At the r2SCAN meta-GGA level, the manganese titanium oxide Mn2TiO6 [Pc] shows a largest atom-resolved magnetic moment of 2.40 μ_B, a μ_0M of 0.00 T and a FM stabilisation energy against the most favourable competing order of -26 meV per magnetic atom.
At the r2SCAN+U level, the erbium nickel scandium oxide ErNi2ScO5 [P-1] shows an atomic volume of 10.6 A^3/atom.
According to PET-MAD, harmonic, on a structure that the potential relaxed and DFT didn't, Ba3O2(O2) [C2/m] has a MLIP-predicted lowest ω_opt(Γ) (< 0 if imaginary) of 28 cm⁻¹, a highest zone-centre mode wavenumber from an ML force field neglecting LO/TO splitting of 955 cm⁻¹, a lowest phonon frequency at cell-doubling wavevectors from a machine-learning potential (negative if imaginary) of 26 cm⁻¹, a most negative phonon frequency (MLIP, 0 if no imaginary modes) of 0 cm⁻¹, an upper limit of the phonon spectrum predicted by an ML potential of 962 cm⁻¹ and an average vibrational frequency calculated with a machine-learned force field of 208 cm⁻¹.
At the r2SCAN meta-GGA level, the nickel aluminum zirconium nitride Ni2AlZr2N5 [I4/mmm] shows a largest atom-resolved magnetic moment of 1.30 μ_B, a μ_0M of 0.00 T, a magnitude of the spin polarisation of the Fermi-level density of states of 0.00 % and a FM stabilisation energy against the most favourable competing order of -120 meV per magnetic atom.
At the HSE06 hybrid DFT level, LaCuO3 [R-3c] shows a calculated minimum vertical gap between the valence and conduction bands of 2.34 eV, a mass per unit volume of 7.27 g/cc and an E_hull (compound itself excluded from the hull) of 72 meV/atom.
According to r2SCAN+U, the (4-3-11) surface of Pb3Fe4O9 [R-3] (remark: perhaps lowered by a distortion) has a surface energy γ of 0.71 J m⁻².
According to r2SCAN+rVV10, Pb3ZrO5 [P4/nmm] has an atomic volume of 16.8 A^3/atom.
At the r2SCAN meta-GGA level, the magnesium gallium oxide Mg3Ga2O4 [P21/m] shows a mass per unit volume of 4.61 g/cc, an E_hull (compound itself excluded from the hull) of 57 meV/atom, a cohesive energy of 4.79 eV per atom and a Fermi-level density of states of 0.05 per eV per atom.
At the GGA-PBEsol level, the (211) surface of Nb2V10Au3Hg [Pmmm] shows an E_vac − E_F of 4.17 eV.
According to r2SCAN, by a search for non-collinear orders, MnFeSc2O6 [P31m] has a total magnetic moment allowing for noncollinear order of 0.00 μB per formula unit.
At the r2SCAN meta-GGA level, Ge2TaO6 [P-31m] shows a net magnetization of 0.00 μB per atom.
According to r2SCAN+rVV10, Ga3Br5 [I41/acd] has a net magnetization of 0.00 μB per atom.